hybrid DFT (HSE06) predicts that the point defect V_H (q = 0) in perovskite LiNiH3 (40-atom cell) (remark: doubtful) has a DOS within ~0.4 eV of EF of 0.140 states/eV per atom. PET-OMat-S (machine-learned potential) predicts that CuAlSeTe (Cc) has a mean atomic volume of 24.9 Å3/atom.